Calculated properties

Crystal, Symmetry, Functional, Result
InGa5, P4/mmm, r²SCAN, ε2^inter(0.5 eV) 130; ε2^inter(0.75 eV) 62; ε2^inter(1 eV) 48; ε2^inter(1.25 eV) 45; ε2^inter(1.5 eV) 42; ε2^inter(2 eV) 15
monoclinic Cu2 Ge1 Hg1 S1 Te3, Cm, r2SCAN+rVV10, ε2^inter(0.5 eV) 4.1; ε2^inter(0.75 eV) 4.5; ε2^inter(1 eV) 5.9; ε2^inter(1.25 eV) 9.4; ε2^inter(1.5 eV) 11; ε2^inter(2 eV) 7.8
cubic Hf1 Rh1 Sn1, F-43m, r²SCAN, ε2^inter(0.5 eV) 29; ε2^inter(0.75 eV) 8.0; ε2^inter(1 eV) 2.9; ε2^inter(1.25 eV) 1.9; ε2^inter(1.5 eV) 1.6; ε2^inter(2 eV) 1.0
rhombohedral Ga3 Zn1 Zr2, R-3m, r²SCAN, ε2^inter(3 eV) 21; ε2^inter(5 eV) 13
rhombohedral La3 Pt8 Rh1, R-3m, r²SCAN, ε2^inter(0.5 eV) 77; ε2^inter(0.75 eV) 53; ε2^inter(1 eV) 40; ε2^inter(1.25 eV) 33; ε2^inter(1.5 eV) 37; ε2^inter(2 eV) 23
rhombohedral C5 Mo1 Zr4, R-3m, r²SCAN, ε2^inter(0.5 eV) 24; ε2^inter(0.75 eV) 35; ε2^inter(1 eV) 66; ε2^inter(1.25 eV) 37; ε2^inter(1.5 eV) 18; ε2^inter(2 eV) 13
MgCu2Ga, P63/mmc, r²SCAN, ε2^inter(3 eV) 10; ε2^inter(5 eV) 5.1
orthorhombic Fe1 Rh2 Ti3, Cmmm, r²SCAN, ε2^inter(3 eV) 18; ε2^inter(5 eV) 12
rhombohedral Ba1 Ga1 Pt2, R-3m, r²SCAN, ε2^inter(3 eV) 8.2; ε2^inter(5 eV) 5.3
PaRu3Ga2, P-3m1, r²SCAN, ε2^inter(3 eV) 23; ε2^inter(5 eV) 14
rhombohedral Ag1 Al2 Zn4, R-3m, r²SCAN, ε2^inter(3 eV) 4.5; ε2^inter(5 eV) 1.5
orthorhombic Hf1 Ir2 Sc3, Pmc21, r²SCAN, ε2^inter(0.5 eV) 71; ε2^inter(0.75 eV) 44; ε2^inter(1 eV) 28; ε2^inter(1.25 eV) 19; ε2^inter(1.5 eV) 19; ε2^inter(2 eV) 19
tetragonal Al3 Pd2 Ru1, P4/mmm, r²SCAN, ε2^inter(0.5 eV) 41; ε2^inter(0.75 eV) 16; ε2^inter(1 eV) 14; ε2^inter(1.25 eV) 17; ε2^inter(1.5 eV) 15; ε2^inter(2 eV) 14
tetragonal Fe5 Rh1, P4/mmm, r²SCAN, ε2^inter(0.5 eV) 54; ε2^inter(0.75 eV) 42; ε2^inter(1 eV) 27; ε2^inter(1.25 eV) 23; ε2^inter(1.5 eV) 22; ε2^inter(2 eV) 22
orthorhombic Au2 Hf1 Pd3, Cmmm, r²SCAN, ε2^inter(0.5 eV) 22; ε2^inter(0.75 eV) 20; ε2^inter(1 eV) 22; ε2^inter(1.25 eV) 27; ε2^inter(1.5 eV) 25; ε2^inter(2 eV) 23
tetragonal Au2 Pt1 Sc1, I4/mmm, r²SCAN, ε2^inter(0.5 eV) 7.3; ε2^inter(0.75 eV) 8.1; ε2^inter(1 eV) 9.6; ε2^inter(1.25 eV) 11; ε2^inter(1.5 eV) 11; ε2^inter(2 eV) 25